Calculated properties

- Ru(0001)-(2×2) with 0.25 ML of O in hcp sites, C atom (in C6H18N3Sn; bonded to 3 H and N; C-N 1.41 Å) of reacted Sn(NMe2)4 (split into C6H18N3Sn (on Ru) and C2H6N (on Ru)), coverage 0.99 per nm²: r2SCAN on r2SCAN+rVV10 geometries (remark: other products may be lower) ground-state Bader charge of C 0.42 e, Q$_{Bader}$ of C (final state, incl. core-hole charge) -0.71 e, screening electrons gained by the adsorbate with the core hole (Bader count, which overstates charge transfer) 0.61
- unsupported 5-cation-layer Hf$_{0.5}$Zr$_{0.5}$O$_{2}$ (111) slab cleaved from the monoclinic P21/c phase, Hf and Zr in alternate planes, with 1 × (O added as a peroxide) on each face per 49 Å² cell: one-shot HSE06 on r2SCAN+rVV10 orbitals and geometries (remark: not checked against measurements; the k-mesh can miss a band edge) E$_{vac}$ − E$_{VBM}$ at the surface with the higher E$_{vac}$ 7.54 eV, ionization potential (IP) at the face with the lower vacuum level 7.45 eV, E$_{vac}$ − E$_{CBM}$ at the surface with the higher vacuum level 2.70 eV, electron affinity relative to the lower of the film's two vacuum levels 2.62 eV, calculated bandgap energy (counting any surface states) 4.84 eV
- α-quartz SiO2(10-10) with 7.6 vicinal silanols per nm², etch step (*O)3Si(OH) + HF(g) + HF(g) → (*O)3SiF + HF(g) + H2O(g) (HF replacing OH, with a second HF as the proton's relay), 1.31 nm² cell: transition-state theory on r2SCAN+rVV10 (remark: this method missed its lab check on barriers; the products lie above the transition state) log10 of the rate constant in s⁻¹ for reaction from the adsorbed state at 25 °C -4.7, log10 of the rate constant in s⁻¹ for reaction from the adsorbed state at 250 °C 2.4, log10 of the rate constant in s⁻¹ for reaction from the adsorbed state at 600 °C 6.2
- amorphous In-Ga-Zn-O (In:Ga:Zn = 3:1:1), O atom (neighbours Zn at 1.86 Å (which has 3 O), Zn at 1.93 Å (4 O), Zn at 1.94 Å (4 O); 3.38 Å from the defect) at an O vacancy holding one H (charge -1; as H on metal; the missing O was bonded to 2 In and 1 Zn; nearest metals Ga at 1.1 Å, Zn at 1.8 Å, Zn at 2.0 Å, In at 3.3 Å and Zn at 3.4 Å): HSE06 on r2SCAN geometries (remark: such values missed their lab check; a learned potential made the glass; it may ionize in a larger cell; metals trap two of the electrons, and in HSE06 such forms are almost never as stable as charge +1) nuclear quadrupole coupling constant C_Q of ¹⁷O 3.90 MHz, asymmetry parameter of the nuclear quadrupole interaction 0.31
- reaction AlH(acac)* → AlH* + acac* on Al-terminated θ-CuAl2(001), acac: acetylacetonate: harmonic transition-state theory on RPBE//rev-vdW-DF2 (remark: the surface itself rearranges) log10 k$_{f}$(200 °C) in s⁻¹ 4.9, log10 k$_{f}$(300 °C) in s⁻¹ 6.4, log10 k$_{f}$(400 °C) in s⁻¹ 7.4, log10 of the reverse rate constant in s⁻¹ at 300 °C, per site at unit coverages 7.5
- N–Rh pair (neutral atoms, isolated), lowest electronic state found: scalar-relativistic r2SCAN energy spacing of the two most stable electronic configurations identified at an interatomic distance of 1.1 Å 0.71 eV, energy spacing of the two most stable electronic configurations identified at an interatomic distance of 1.2 Å 0.47 eV, energy spacing of the two most stable electronic configurations identified at an interatomic distance of 1.3 Å 0.19 eV, energy spacing of the two most stable electronic configurations identified at an interatomic distance of 1.4 Å 0.07 eV, energy spacing of the two most stable electronic configurations identified at an interatomic distance of 1.5 Å 0.28 eV
- TeCl⁻ formation from gaseous Te(SiH$_{3}$)Cl by electron-induced dipolar dissociation with loss of SiH$_{3}$⁺: ωB97M-V//ωB97X-D3(BJ) (remark: not checked against measurements) thermochemical threshold at 0 K 8.19 eV
- unmodified tungsten (110), ordered monolayer of the thiol C10H5F17S (R-SH → RS* + ½ H2, R = 1H,1H,2H,2H-perfluorodecyl): r2SCAN+rVV10 on rev-vdW-DF2 geometries (remark: this kind of calculation missed its lab check) SAM packing density with the lowest energy per adsorbate (2.36 vs 2.83 vs 3.54) 2.36 molecules/nm²
- amorphous In-Ga-Zn-O (In:Ga:Zn = 1:1:2), O atom (bonded to 1 In and 3 Zn at 1.87 to 2.26 Å), defect-free, quenched sample 1: r2SCAN with semicore states (remark: such values missed their lab check; a learned potential made the glass) nuclear quadrupole coupling constant C_Q of ¹⁷O 1.57 MHz
- W(N$_{2}$) + CO dissociation channel of the isolated W(CO)(N$_{2}$) molecule: CCSD(T)//ωB97X-D3(BJ) (remark: not checked against measurements; includes a large, rough spin-orbit shift; a ground state's spin is unsure) bond dissociation energy at 0 K 1.19 eV
- In-Zn-O in the amorphous phase (In:Zn at. ratio 1:5), O atom (bonded to 1 In and 3 Zn; 3.42 Å from the defect) at an O vacancy (charge +2; the missing O was bonded to 3 In; nearest metals In at 2.1 Å, In at 2.3 Å, In at 2.9 Å, Zn at 2.9 Å and Zn at 3.1 Å): r2SCAN (remark: not checked against measurements; a learned potential made the glass; includes a lasting rearrangement of the glass; without the cell's charged background, about 0.2 eV higher per unit of positive charge; with the core hole its sign may differ) initial-state contribution to the O 1s binding energy shift from the average over O atoms in the defect-free film -0.57 eV, O 1s binding energy shift in the initial-state approximation, relative to the same atom without the defect -0.51 eV
- the gas-phase dissociation WO(NH2) → WO + NH2: CCSD(T)//ωB97X-D3(BJ) (remark: not checked against measurements; a ground state's spin is unsure) bond dissociation energy at 0 K 3.76 eV
- gaseous VMe, name: methylvanadium: ωB97M-V//ωB97X-D3(BJ) spin degeneracy of the electronic ground state 5
- beta-Ga2O3 (C2/m), Si on Ga's site next to interstitial O, charge 0, spin 1/2, on the Ga site with 4 O at a mean 1.84 Å, about C1 symmetry, nucleus: Ga with 6 O at 1.93 to 2.12 Å, 2.6 Å from the atom with the most spin: r2SCAN on HSE06 geometries (remark: this charge is never the stable one) ⁶⁹Ga quadrupole coupling constant -15.0 MHz, atomic spin population (Voronoi partitioning) -0.003 electrons
- rock salt GaN with Ge on 6.25% of the cation sites and compensating vacancies on 2.08% of the cation sites, stress-free, one quasi-random Ga44Ge3N48 cell: r2SCAN+rVV10 effective coordination number of gallium 5.9, mean bond length around Ga 2.102 angstrom, effective coordination number of germanium 5.9, mean bond length around Ge 2.023 angstrom, effective coordination number of nitrogen 5.8, mean bond length around N 2.096 angstrom
- the reaction SiCl2SiCl3* → SiCl3* + SiCl2* on Si-terminated ZrSi2(021) (axes c < a < b): r2SCAN+rVV10//rev-vdW-DF2 (remark: not checked against measurements) surface reaction energy ΔE, each adsorbate in its own cell -0.92 eV